First-principles data

Within r²SCAN+rVV10, the reaction Al* + NH3(g) → Al(NH3)* at a top Al atom (originally bonded to 5 F) on amorphous form of AlF3 (lateral cell area of 1.39 nm²) (remark: not checked against measurements; a state may be metastable; one site of one small amorphous model) is found to have a reaction energy of ligand uptake of -1.33 eV.
C2H5 adsorbed on the MeCp-precovered Ru(0001) surface (1.9 MeCp/nm²) (simulation cell of 1.59 nm² in the surface plane) was studied in rev-vdW-DF2 (remark: this method missed its lab check on clean surfaces), where its energy of formation from CH4(g) and H2(g) equals 0.93 eV.
Within HSE06, substitutional W in diamond (C) (net charge +2, off-centre W in the optimised geometry) (remark: from a small supercell, whose images affect the defect strongly) is found to have a W self-force constant along the softest principal axis of 37.5 eV/Å², an intermediate principal value of the onsite force-constant tensor Φii of the tungsten atom of 82.0 eV/Å² and an on-site force constant of W along the stiffest direction of 82.0 eV/Å².
a Ga dangling bond (two As and one O neighbours) near the interface of Al2O3 on Ga-terminated GaAs(001) (0.8 Å into the GaAs from interface 1, the upper cation-terminated (001) face of GaAs against Al2O3, total charge 0, reaction: among the atoms of Ga-H + HF, a step that breaks Ga-H, Al-O, Al-O, O-Al and F-H and forms Ga-O, O-Al, O-Al, Al-F, Al-F, Al-O, Al-O and H-H) was studied in HISS (remark: one path at one site in one model; a more direct path may be much lower; the start was held apart, and is no minimum; a doubtful saddle; no saddle lies above both ends; not checked against measurements), where its barrier for the forward reaction equals 0.00 eV.
N_O near the Al2O3/Al0.25Ga0.75N(0001) interface (N-face (000-1) Al0.25Ga0.75N/a-Al2O3 interface 2, site 4.5 Å into the Al2O3, bonded to 3 Al) was studied in TASK (remark: one site in one model; shallow levels aren't counted), where its stable charge state q at EF = EV (Al0.25Ga0.75N) equals 1 e and its thermodynamically stable charge state at EF = E_CBM in Al0.25Ga0.75N equals -1 e.
Within optB88-vdW//rev-vdW-DF2, (CH3)2NNH2 on O-precovered Mo(110) (10.7 O/nm²) (simulation cell of 1.12 nm² in the surface plane) (remark: the same calculation in rev-vdW-DF2 missed its lab check on clean surfaces; the layer rearranges into a higher form than its reference, and a lower one may exist; the layer has a lower arrangement that the search missed) is found to have an adsorption energy E_ads (negative = bound) of -2.03 eV and a ΔΔE_ads vs. clean surface (positive = weaker binding) of -0.22 eV.
Within r²SCAN+rVV10, a Cr atom occupying a Ge lattice site in Ge4SeS3 (space group No. 2) (ordered alloy, 2i site coordinated by 2 S and 1 Se, mean distance 2.48 Å) (remark: this charge state isn't settled) is found to have a QTAIM charge of the Cr atom with the defect in the -2 charge state of 1.01 e.
An F atom (bonded to 3 In of the surface) of reacted MoF6 (split into F5MoO (with O from the slab, on In) and F (on In)) on In2O3(111) (bixbyite, hydroxylated, bridging OH: 3.4 nm⁻²) (coverage = 0.56/nm2) was studied in HSE06 ΔSCF on r²SCAN+rVV10 geometries (remark: not checked against measurements; other products may be lower), where its F 1s core-level shift (CLS) from the line of F bound to Mo in gas-phase MoF6 equals -4.11 eV.
One HF molecule in amorphous SiO2 structure of typical density obtained via bond-switching moves was studied in transition-state theory on r²SCAN on r²SCAN+rVV10 geometries (remark: not checked against measurements; the glass is a bond-switching model; uncertain by an order of magnitude or more; a real film may be far more permeable), where its base-10 logarithm of the dilute-gas permeability P in mol/(m s Pa) at 200 °C, median across 5 cells equals -16.3, its base-10 logarithm of the dilute-gas permeability P in mol/(m s Pa) at 400 °C, median across 5 cells equals -15.9 and its base-10 logarithm of the dilute-gas permeability P in mol/(m s Pa) at 900 °C, median across 5 cells equals -15.4.
Within HSE06 on r²SCAN geometries, an O atom (of a hydroxyl; neighbours Zn at 2.05 Å (which has 4 O), In at 2.16 Å (5 O), In at 2.51 Å (6 O); H at 0.988 Å; 0.99 Å from the defect) at two interstitial H from a split H2 (charge 0; as one H on metal and a hydroxyl; the metals nearest to either H are Zn at 1.7 Å, Zn at 1.8 Å, Zn at 2.2 Å, In at 2.6 Å and In at 2.8 Å) in amorphous multicomponent oxide with In, Ga and Zn cations in a mole ratio of 2:1:3 (remark: such values missed their lab check; a learned potential made the glass) is found to have a ¹⁷O quadrupole coupling C_Q (eQV_zz/h) of -4.54 MHz and an asymmetry parameter of the nuclear quadrupole interaction of 0.42.
The reaction Si3H8(g) → SiH(SiH3)2* + H* (dissociative adsorption) at facing atoms of two dimer rows (bare Si and bare Si) on clean Si(001)-2×1 (2.36 nm² cell) was studied in HSE06-D3(BJ)//r²SCAN+rVV10 (remark: a state with two lone dangling bonds may have a lower, spin-polarized form; its k-points omit Γ, so the gap may be too wide), where its calculated thin-slab band gap including surface states with the products adsorbed equals 0.93 eV.
Within r2SCAN, the 90 O atoms in amorphous In-Zn mixed oxide with a molar In-to-Zn ratio of 1:1 (defect-free, melt-quenched sample 7) (remark: not checked against measurements; a learned potential made the glass) is found to have a std dev of initial-state ΔBE(O 1s) over atomic sites of 0.28 eV, a lowest O 1s core-electron binding energy (CEBE) shift from the site average in the initial-state picture of -0.64 eV and a largest upward shift of the O 1s core-level binding energy from its site-averaged value (initial-state model) of 0.75 eV.
An O atom (bonded to 2 Ga and 1 Zn; 2.67 Å from the defect) at interstitial H (charge -1; as H on metal; nearest metals Ga at 1.6 Å, Ga at 2.1 Å, In at 3.1 Å, Ga at 3.3 Å and Ga at 3.4 Å) in amorphous In-Ga-Zn oxide (In:Ga:Zn = 1:4:1) was studied in HSE06 on r²SCAN geometries (remark: such values missed their lab check; a learned potential made the glass; usually not the lowest form at this charge; includes a lasting rearrangement of the glass), where its ¹⁷O quadrupole coupling C_Q (eQV_zz/h) equals 6.12 MHz.
a short-circuited Pt(111)/wurtzite AlN(0001)/Pt(111) capacitor (8 cation planes thick, fcc Pt strained to fit the film, abrupt single-domain model, with 1/3 N removed and 1/3 O added for each outermost cation at its top interface, polarized toward the top interface, planes counted from the interface that the polarization points away from) was studied in r²SCAN+rVV10 (remark: not checked against measurements; an electrode reconstructed), where its DOS at the Fermi level in cation layer 1 equals 0.0060 per eV per cation, its DOS at the Fermi level in cation layer 2 equals 0.0011 per eV per cation, its DOS at the Fermi level in cation layer 3 equals 0.00011 per eV per cation, its DOS at the Fermi level in cation layer 4 equals 1.4e-05 per eV per cation, its DOS at the Fermi level in cation layer 5 equals 2.5e-05 per eV per cation and its DOS at the Fermi level in cation layer 6 equals 0.00015 per eV per cation.
Within RPBE on r²SCAN+rVV10 geometries, a shorted capacitor of wurtzite AlN (0001) between Al(111) electrodes (12 cation planes thick, fcc Al strained to fit the film, abrupt single-domain model) (remark: not checked against measurements; an electrode reconstructed) is found to have an E⊥ in the film (normal to the film plane, negative if opposing P) of 0.4 MV/cm.
Within r2SCAN, vacancy-mediated Y diffusion in Au (space group No. 225) (replacing gold, with a gold-site vacancy as its partner) (remark: not checked against measurements) is found to have a migration energy for three-dimensional diffusion of 0.56 eV, a highest transition-state energy among the impurity hops, referenced to the ground-state impurity–vacancy complex of 0.56 eV and a solute–vacancy binding enthalpy at 0 K (positive when the pair is bound) of 0.03 eV.
Within PBE0-D3(BJ)/SMD//B3LYP-D4, the aqueous cleavage of the Ge-Si bond of GeH2-Si on an edge of a ten-atom cage cut from silicon and capped with H, as on a (100) face, with Si elsewhere (a cluster model of SiGe) by water (3 additional explicit water molecules, pure water, direct pathway without an adduct) (remark: this method missed its lab check) is found to have a G_rel of the reactant complex (RC) at 25 °C, with the infinitely separated reactants set to zero of 15.2 kJ/mol, a Gibbs energy with respect to the infinitely separated reactants of the intermediate with the bond cleaved and a new group attached to the centre at 25 °C of 156.7 kJ/mol and a Gibbs free energy change from the separated reactants to the product complex at 25 °C of 58.4 kJ/mol.
Within transition-state theory on HSE06//r²SCAN+rVV10 with r²SCAN+rVV10's prefactor, one adsorbed Pb atom on the bare (10-10) surface of AlN (remark: the same calculation in r2SCAN+rVV10 missed its lab check on barriers; assumes that the spin changes freely along the path) is found to have a hopping rate per path in the easiest direction at 25 °C of 2.5e+08 s⁻¹, a hopping rate per path in the easiest direction at 100 °C of 1.5e+09 s⁻¹, a hopping rate per path in the easiest direction at 250 °C of 1.2e+10 s⁻¹ and a hopping rate per path in the easiest direction at 400 °C of 3.7e+10 s⁻¹.
the reaction TaCp(CO)3* → Ta(CO)3* + (Cp)* on N-terminated ε-TaN(10-11) was studied in optB88-vdW//rev-vdW-DF2 (remark: this method puts whole depositions too far uphill), where its ΔEr (each adsorbed species calculated separately) equals -0.21 eV.
Within DD-RSH-CAM, As on O's site in monoclinic ZrO2 (space group P21/c) (on the 4e site with 3 Zr + 1 O neighbours at a mean 2.21 Å) is found to have a d_min(As–O), q = +7 of 1.73 Å and a distance of the As atom from the lattice site, charge +7 of 1.78 Å.
Within rev-vdW-DF2, Al(CH2CHCH2)I2/NiAl(100) (Al-terminated) (remark: this method missed its lab check) is found to have an adsorption energy E_ads (negative = bound) of -3.76 eV and a formation energy taking Al(s), CH4(g), HI(g) and H2(g) as the reference states of -2.30 eV.
Within HSE06 band edges on the r²SCAN+rVV10 line-up, a short-circuited W(110)/Hf0.5Zr0.5O2(001)/W(110) capacitor with a polar Pca2_1 film (8 cation planes thick, ordered alloy, bcc W strained to fit the film, abrupt single-domain model, polarization counted from cubic fluorite, with Hf in place of all the outermost cations at its top interface, polarized toward the top interface) (remark: this method missed its lab check) is found to have an electron barrier height for polarization directed away from the interface of 1.95 eV, an n-type SBH (polarization into the interface) of 2.41 eV, a p-type Schottky barrier with polarisation pointing away from the interface of 3.82 eV and a hole barrier Φh at the interface with positive bound polarization charge of 3.37 eV.
Within r²SCAN on r²SCAN+rVV10 geometries, a surface O atom (bonded to H and Hf, and to Si of the adsorbate; 0.1 Å below the adsorbate-free surface's top heavy atom; one of 2 alike) beside intact adsorbed SiBr4 on amorphous HfO2 bearing 6.7 OH groups per square nanometer (coverage = 0.84/nm2) (remark: one small patch, and a learned potential made the glass; at best metastable, as a reacted form is lower) is found to have a ground-state Bader charge of O of -1.43 e, a q_Bader(O) with the core hole (hole charge included) of -0.89 e and a max–min spread in initial-state O 1s chemical shifts among like atoms of 0.15 eV.
Within DLPNO-CCSD(T)/CBS//B3LYP-D4 plus ωB97M-V/SMD solvation with no outer waters, the aqueous equilibrium [Zr(OH)4(H2O)2] + C4H6O4 ⇌ [Zr(C4H4O4)(OH)2(H2O)2] + 2 H2O (ligand, in any protonation state: succinate) (remark: not checked against measurements, and ωB97M-V/SMD's mean absolute error on binding constants is 9.3 log units) is found to have a logarithmic equilibrium constant log K at 25 °C of 7.3.
Within ωB97M-V/C-PCM//B3LYP-D4, SiO2 etching by aqueous HF2⁻ plus NH4⁺ (cluster Si(OSiH3)(OH)2-OH, Si-O bond broken) (3 more waters included explicitly, 1 mol dm⁻³ etchant with its components already associated, proceeds associatively) (remark: this method missed its lab check; the vibrations don't confirm a saddle) is found to have a Gibbs energy ΔG of transition state 2 (transfer of hydrogen) relative to the infinitely separated reactants at 25 °C of 29.9 kJ/mol.
an extra Ge atom in organosilicate glass (SiCOH) with one methyl group to each Si (charge state +2, averaged over the lowest-energy site in each cell) was studied in r2SCAN (remark: the glass is a bond-switching model), where its net Bader charge of Ge equals 1.50 e and its total magnetisation equals 0.0 μ_B.
Within RPBE, LiNbO3 (space group No. 161) (LiNbO3 structure, (11-20) biaxial tension, equal in-plane strains, zero out-of-plane normal stress) (remark: the structure may change to another form before the highest stress; past the first instability in r2SCAN) is found to have a mean in-plane true stress σ∥ (biaxial ε = 10.4%) of 8.36 GPa, a mean in-plane true stress σ∥ (biaxial ε = 10.7%) of 8.50 GPa, a mean in-plane true stress σ∥ (biaxial ε = 11.4%) of 8.51 GPa, a mean in-plane true stress σ∥ (biaxial ε = 12%) of 8.38 GPa and a mean in-plane true stress σ∥ (biaxial ε = 14%) of 2.81 GPa.
Within rev-vdW-DF2//r²SCAN+rVV10, the reaction S(g) → S(surface) on S-covered Ir(100) at a coverage of 0.9 S atoms/nm², starting from the clean surface (lateral cell area of 1.18 nm²) (remark: r2SCAN+rVV10 missed its lab check) is found to have an avg. reaction energy, zero to current coverage of -6.00 eV.
Vacancy-mediated Ca diffusion in Ti2AlN (space group No. 194) (replacing aluminum, with an aluminum-site vacancy as its partner) was studied in r2SCAN, where its μ(Ca) at the transition state equals 0 μ_B, its relaxation volume at the saddle point equals 13.2 Å^3, its d_min(Ca-Ti) at the TS equals 2.76 Å and its d_min(Ca-Al) at the TS equals 3.01 Å.
the elementary step CH3CH* + * → CH3* + CH* on Rh(100) was studied in rev-vdW-DF2, where its length of the breaking C-C bond at the TS equals 1.93 Å, its rigid-slab imaginary frequency at the first-order saddle point, given as a positive number equals 528 1/cm, its q_Bader(ads) at the TS equals -0.32 e and its ΔZPE‡ (forward) equals -0.05 eV.
Within PBEsol on rescaled r²SCAN geometries, Cl at an interstitial site in TiAlN2 (space group No. 141) (secondary low-energy Cl kick-out site at N, 3 Al, 3 Ti and 5 N nearest neighbours, off-site N relaxation, 0.24 Å from the nearest ideal N site) (remark: not checked against measurements; the small cell strains the interstitial, raising its energy) is found to have an E − E_min(r2SCAN), E_min at the site with Cl next to 3 Al, 3 Ti, 5 N and host N displaced off the lattice sites, without ZPE of 0.06 eV.
Within r²SCAN ΔSCF on r²SCAN+rVV10 geometries, a C atom (in C9H24HfN3; bonded to 2 H, N and C; one of 3 alike) of the adsorbed product of the step O-H* + Hf(NEtMe)4 → O-Hf(NEtMe)3* + HNEtMe on hydroxylated α-Al2O3(0001), with 5.1 terminal OH and 5.1 bridging OH per nm² (coverage 0.73 per nm²) (remark: its lab check passed, but had no case like this; the product may have lower forms) is found to have a BE(C 1s) relative to E_vac of the surface prior to adsorption (single-line experimental calibration) of 290.43 eV.